Computed values

With DFT-HSE06, we obtain for ordered Ba0.5Sr0.5In0.75Ga0.25Al (space group #107) a computed band gap of 0.0 eV.